DFT results

| Crystal | Symmetry | Functional | ΔH_f [eV/atom] |
|---|---|---|---|
| tetragonal SnAlAgS4 | #91 | r2SCAN | -0.7 |